rutile-type TiO₂ with 2 Al and 1 Mo substituted on the Ti sublattice per 8-formula-unit cell, most stable configuration found, cell and ions fully relaxed, C2 symmetry, ideal rutile axes (a ≤ b) by GGA-PBEsol (remark: the same calculation in r2SCAN+rVV10 missed its lab check; functionals give different space groups; the cell is polar, so this may be a frozen ferroelectric's response; undoped rutile TiO2 comes out much too soft) => soft-mode frequency along a 69 cm-1, soft-mode frequency along b 69 cm-1, soft-mode frequency along c 130 cm-1, soft-mode share of the ionic permittivity along a 0.70, soft-mode share of the ionic permittivity along b 0.70, soft-mode share of the ionic permittivity along c 0.35
β-phase ZrF₄(1̄11), reaction Zr(Me2amd)2* + 2 F* → Zr vacancy + ZrF2(Me2amd)2(g) (Me2amd = N,N'-dimethylacetamidinate) at a top Zr atom (originally bonded to 6 F), cell area 1.80 nm² by r2SCAN+rVV10 (remark: not checked against measurements) => desorption energy of the etch product 2.67 eV
Ru diffusion along the Σ5 (310)[001] symmetric tilt grain boundary in fcc Ir by r²SCAN (remark: this method missed its lab check) => energy of the substitutional Ru above the most stable state of Ru there 0.00 eV, energy of the Ru interstitial or interstitialcy above the most stable state of Ru there 1.66 eV
N₂H₄ on the Ru(0001) surface at a cod precoverage of 1.3 molecules nm⁻², 1.59 nm² cell, cod: 1,5-cyclooctadiene by r2SCAN+rVV10//rev-vdW-DF2 (remark: the same calculation in rev-vdW-DF2 missed its lab check on clean surfaces) => adsorption energy (negative if bound) -1.44 eV